DFT results

[r2SCAN + one-dimensional multiphonon theory with HSE06 coupling] HfO2 (space group Pca21), vacancy of O, on the O site with 4 Hf neighbours at a mean 2.18 Å, net spin 0 μB at charge +2 and 1 μB at charge +1, in a metastable form at charge +1 (remark: such values missed their lab check badly, and real capture can be far faster): hole-capture cross section of the +1 charge state at room temperature, direct multiphonon process = 2.1e-23 cm²